Within HSE06 (relaxed in HSE06), low-density a-InGaZnO4 containing one V_O, ρ = 5.53 g cm⁻³ (168-atom model no. 2, E_F = E_CBM, chemical potential from ½O2) (remark: a learned potential made the glass; not checked against measurements) is found to have a formation energy at the most stable site (charge +2) of 2.67 eV and a formation energy at the most stable site (charge 0) of 2.74 eV.